DFT results

Q: What does LAK on r²SCAN geometries give for an In atom (neighbours O at 2.11, 2.13, 2.15, 2.17 and 2.26 Å; nearest metal In at 3.16 Å; 4.7 Å from the defect) at an O vacancy (charge +1; the missing O was bonded to 3 In and 1 Ga; nearest metals In at 1.9 Å, In at 2.1 Å, Ga at 2.2 Å, In at 2.7 Å and Ga at 3.3 Å) in a-InGaO (In:Ga = 2:1) (remark: not checked against measurements; a learned potential made the glass; the isotropic part lacks core polarization; this form is never the stable one in HSE06)?
A: The Fermi contact term for ¹¹⁵In is 37.9 MHz, the principal ¹¹⁵In hyperfine coupling constant of least magnitude is 36.4 MHz, the ¹¹⁵In HFCC (intermediate-magnitude principal component) is 36.5 MHz and the strongest principal hyperfine coupling to the indium-115 nucleus is 40.7 MHz.